Calculated properties

We ran r2SCAN on LaMnCoP2 in No. 119 and found that its volume is 16.9 Å³/atom.